rutile TiO2 with 1 Er for Ti and 1 Ta for Ti in 8 formula units (lowest arrangement found, stress-free, space group Cm, the ideal rutile cell's axes a ≤ b, single domain at 0 K and fixed strain) was studied in DFT (LDA) (remark: the same calculation in r2SCAN+rVV10 missed its lab check; the cell is polar, so this may be a frozen ferroelectric's response; undoped rutile TiO2 comes out much too soft), where its permittivity between fields of ±1 MV/cm (along b) equals 116, its polarization induced by 1 MV/cm (along b, in the stiffer sense) equals 9.72 μC/cm², its energy density stored at 1 MV/cm (along b, in the stiffer sense) equals 4.58 J/cm³, its polarization induced by 1 MV/cm (along b, in the softer sense) equals 10.65 μC/cm² and its energy density stored at 1 MV/cm (along b, in the softer sense) equals 5.27 J/cm³. a rutile TiO2 supercell (8 formula units) with 2 Al substituting for Ti and 2 Cl for O (lowest arrangement found, stress-free, space group Cm, the ideal rutile cell's axes a ≤ b, single domain at 0 K and fixed strain) was studied in DFT-PBEsol (remark: the same calculation in r2SCAN+rVV10 missed its lab check; the cell is polar, so this may be a frozen ferroelectric's response; undoped rutile TiO2 comes out much too soft), where its permittivity between fields of ±1 MV/cm (along c) equals 44.7, its polarization induced by 1 MV/cm (along c, in the stiffer sense) equals 3.85 μC/cm², its energy density stored at 1 MV/cm (along c, in the stiffer sense) equals 1.91 J/cm³, its polarization induced by 1 MV/cm (along c, in the softer sense) equals 3.89 μC/cm² and its energy density stored at 1 MV/cm (along c, in the softer sense) equals 1.94 J/cm³. perovskite PbZrO3 (stress-free, space group R3c, pseudocubic axes a ≤ b ≤ c, single domain at 0 K and fixed strain) was studied in DFT-PBEsol (remark: not checked against measurements; the cell is polar, so this may be a frozen ferroelectric's response), where its permittivity between fields of ±1 MV/cm (along c) equals 75.0, its polarization induced by 1 MV/cm (along c, in the stiffer sense) equals 5.43 μC/cm², its energy density stored at 1 MV/cm (along c, in the stiffer sense) equals 2.63 J/cm³, its polarization induced by 1 MV/cm (along c, in the softer sense) equals 7.67 μC/cm² and its energy density stored at 1 MV/cm (along c, in the softer sense) equals 4.14 J/cm³. Within DFT (LDA), SrTiO3 (perovskite, 8 f.u.) with Sr-for-Ti substitution (×1) and O vacancy (×1) (lowest arrangement found, stress-free, space group P1, pseudocubic axes a ≤ b ≤ c, single domain at 0 K and fixed strain) (remark: the same calculation in r2SCAN+rVV10 missed its lab check; the field probably drives it into or near another form; the cell is polar, so this may be a frozen ferroelectric's response; omits the quantum motion that keeps real SrTiO3 non-polar) is found to have a permittivity between fields of ±1 MV/cm (along b) of 74.0, a polarization induced by 1 MV/cm (along b, in the stiffer sense) of 4.46 μC/cm², an energy density stored at 1 MV/cm (along b, in the stiffer sense) of 2.10 J/cm³, a polarization induced by 1 MV/cm (along b, in the softer sense) of 8.47 μC/cm² and an energy density stored at 1 MV/cm (along b, in the softer sense) of 4.95 J/cm³. Within DFT-PBEsol, rutile TiO2 with 2 Al_Ti and 1 V_O per 8-f.u. cell (lowest arrangement found, (110) film strained 50% of the way to the lattice of RuO2, space group Cm, the ideal rutile cell's axes a ≤ b, single domain at 0 K and fixed strain) (remark: the same calculation in r2SCAN+rVV10 missed its lab check; the cell is polar, so this may be a frozen ferroelectric's response; undoped rutile TiO2 comes out much too soft) is found to have a permittivity between fields of ±1 MV/cm (normal to the film) of 30.1, a polarization induced by 1 MV/cm (normal to the film, in the stiffer sense) of 2.46 μC/cm² and an energy density stored at 1 MV/cm (normal to the film, in the stiffer sense) of 1.21 J/cm³. rutile TiO2 with 2 Bi_Ti and 1 V_O per 8-f.u. cell (lowest arrangement found, stress-free, space group Cm, the ideal rutile cell's axes a ≤ b, single domain at 0 K and fixed strain) was studied in r2SCAN+rVV10 with PBEsol's Born charges and ε∞ (remark: this method missed its lab check; the cell is polar, so this may be a frozen ferroelectric's response; undoped rutile TiO2 comes out much too soft), where its permittivity between fields of ±1 MV/cm (along c) equals 39.8, its polarization induced by 1 MV/cm (along c, in the stiffer sense) equals 3.43 μC/cm², its energy density stored at 1 MV/cm (along c, in the stiffer sense) equals 1.71 J/cm³, its polarization induced by 1 MV/cm (along c, in the softer sense) equals 3.45 μC/cm² and its energy density stored at 1 MV/cm (along c, in the softer sense) equals 1.72 J/cm³. anatase TiO2 with 7 Sn for Ti in 8 formula units (one quasi-random cell, stress-free, space group P-42m, the ideal anatase cell's axes a ≤ b, single domain at 0 K and fixed strain) was studied in DFT-PBEsol (remark: the same calculation in r2SCAN+rVV10 missed its lab check), where its permittivity between fields of ±1 MV/cm (along b) equals 12.9, its polarization induced by 1 MV/cm (along b) equals 1.06 μC/cm² and its energy density stored at 1 MV/cm (along b) equals 0.53 J/cm³. SrTiO3 (perovskite, 4 f.u.) with Er-for-Ti substitution (×2) and O vacancy (×1) (lowest arrangement found, stress-free, space group Pm, pseudocubic axes a ≤ b ≤ c, single domain at 0 K and fixed strain) was studied in DFT (LDA) (remark: the same calculation in r2SCAN+rVV10 missed its lab check; omits the quantum motion that keeps real SrTiO3 non-polar), where its permittivity between fields of ±1 MV/cm (along a) equals 23.9, its polarization induced by 1 MV/cm (along a, in the stiffer sense) equals 2.03 μC/cm², its energy density stored at 1 MV/cm (along a, in the stiffer sense) equals 1.01 J/cm³, its polarization induced by 1 MV/cm (along a, in the softer sense) equals 2.04 μC/cm² and its energy density stored at 1 MV/cm (along a, in the softer sense) equals 1.02 J/cm³. Within DFT (LDA), Ca-substituted anatase TiO2 with 1 Ca on the Ti sublattice and 1 vacancy on the O sublattice per 16 f.u. (lowest arrangement found, stress-free, space group Pm, the ideal anatase cell's axes a ≤ b, single domain at 0 K and fixed strain) (remark: the same calculation in r2SCAN+rVV10 missed its lab check; functionals give different space groups; the cell is polar, so this may be a frozen ferroelectric's response) is found to have a permittivity between fields of ±1 MV/cm (along a) of 44.3, a polarization induced by 1 MV/cm (along a, in the stiffer sense) of 3.82 μC/cm², an energy density stored at 1 MV/cm (along a, in the stiffer sense) of 1.90 J/cm³, a polarization induced by 1 MV/cm (along a, in the softer sense) of 3.85 μC/cm² and an energy density stored at 1 MV/cm (along a, in the softer sense) of 1.92 J/cm³. Zr-substituted perovskite SrTiO3 (1 Zr on Ti sites per 4 formula units) ((001) film at -3% biaxial strain, space group P4, pseudocubic axes a ≤ b, single domain at 0 K and fixed strain) was studied in r2SCAN+rVV10 with PBEsol's Born charges and ε∞ (remark: this method missed its lab check; for one orientation of the dopants; the cell is polar, so this may be a frozen ferroelectric's response; omits the quantum motion that keeps real SrTiO3 non-polar), where its permittivity between fields of ±1 MV/cm (normal to the film) equals 40.8, its polarization induced by 1 MV/cm (normal to the film, in the stiffer sense) equals 3.38 μC/cm² and its energy density stored at 1 MV/cm (normal to the film, in the stiffer sense) equals 1.66 J/cm³. Within DFT (LDA), layered perovskite Sr3Ti2O7 (Ruddlesden-Popper type) with Hf occupying 2 of the Ti sites in every 2 formula units (lowest arrangement found, stress-free, space group Cc, the ideal Ruddlesden-Popper cell's axes a ≤ b, single domain at 0 K and fixed strain) (remark: the same calculation in r2SCAN+rVV10 missed its lab check; the field probably drives it into or near another form; the cell is polar, so this may be a frozen ferroelectric's response) is found to have a permittivity between fields of ±1 MV/cm (along b) of 117, a polarization induced by 1 MV/cm (along b, in the stiffer sense) of 4.35 μC/cm², an energy density stored at 1 MV/cm (along b, in the stiffer sense) of 2.03 J/cm³, a polarization induced by 1 MV/cm (along b, in the softer sense) of 16.11 μC/cm² and an energy density stored at 1 MV/cm (along b, in the softer sense) of 8.71 J/cm³. perovskite-phase SrTiO3 with 1 yttrium substituted for titanium and 1 hydrogen interstitial for every 4 formula units (lowest arrangement found, stress-free, space group P1, pseudocubic axes a ≤ b ≤ c, single domain at 0 K and fixed strain) was studied in r2SCAN+rVV10 with PBEsol's Born charges and ε∞ (remark: this method missed its lab check; the cell is polar, so this may be a frozen ferroelectric's response; omits the quantum motion that keeps real SrTiO3 non-polar), where its permittivity between fields of ±1 MV/cm (along a) equals 72.5, its polarization induced by 1 MV/cm (along a, in the stiffer sense) equals 5.78 μC/cm², its energy density stored at 1 MV/cm (along a, in the stiffer sense) equals 2.74 J/cm³, its polarization induced by 1 MV/cm (along a, in the softer sense) equals 6.89 μC/cm² and its energy density stored at 1 MV/cm (along a, in the softer sense) equals 3.36 J/cm³. Zr-substituted perovskite BaTiO3 (7 Zr on Ti sites per 8 formula units) (one quasi-random cell, stress-free, space group P1, pseudocubic axes a ≤ b ≤ c, single domain at 0 K and fixed strain) was studied in r2SCAN+rVV10 with PBEsol's Born charges and ε∞ (remark: not checked against measurements; functionals disagree on whether it's polar; seems to include a switch that may be irreversible; the cell is polar, so this may be a frozen ferroelectric's response; its symmetry isn't settled), where its permittivity between fields of ±1 MV/cm (along a) equals 99.4, its polarization induced by 1 MV/cm (along a, in the stiffer sense) equals 5.90 μC/cm², its energy density stored at 1 MV/cm (along a, in the stiffer sense) equals 2.57 J/cm³, its polarization induced by 1 MV/cm (along a, in the softer sense) equals 11.54 μC/cm² and its energy density stored at 1 MV/cm (along a, in the softer sense) equals 2.57 J/cm³. In-substituted anatase TiO2 with 2 In on the Ti sublattice and 1 vacancy on the O sublattice per 16 f.u. (lowest arrangement found, stress-free, space group Pm, the ideal anatase cell's axes a ≤ b, single domain at 0 K and fixed strain) was studied in DFT-PBEsol (remark: the same calculation in r2SCAN+rVV10 missed its lab check), where its permittivity between fields of ±1 MV/cm (along a) equals 67.3, its polarization induced by 1 MV/cm (along a) equals 5.87 μC/cm² and its energy density stored at 1 MV/cm (along a) equals 2.76 J/cm³. Within DFT (LDA), rutile TiO2 with 1 Mg_Ti and 1 V_O per 8-f.u. cell (lowest arrangement found, (001) film at +2% biaxial strain, space group Cm, the ideal rutile cell's axes a ≤ b, single domain at 0 K and fixed strain) (remark: the same calculation in r2SCAN+rVV10 missed its lab check; functionals disagree on whether it's polar; undoped rutile TiO2 comes out much too soft) is found to have a permittivity between fields of ±1 MV/cm (normal to the film) of 100, a polarization induced by 1 MV/cm (normal to the film, in the stiffer sense) of 8.51 μC/cm² and an energy density stored at 1 MV/cm (normal to the film, in the stiffer sense) of 4.08 J/cm³. Within DFT (LDA), perovskite-type SrZrO3 ((001) film at +3% biaxial strain, space group Pnma, pseudocubic axes a ≤ b, single domain at 0 K and fixed strain) (remark: not checked against measurements) is found to have a permittivity between fields of ±1 MV/cm (normal to the film) of 29.7, a polarization induced by 1 MV/cm (normal to the film) of 2.54 μC/cm² and an energy density stored at 1 MV/cm (normal to the film) of 1.26 J/cm³.